With LDA, we obtain for PtAu<sub>3</sub> in P4/mmm a calculated band gap of 0.00 eV. Calculations on PbS<sub>2</sub> in Pa-3 with PBEsol yield a volume per atom of 26.8 Å3/atom.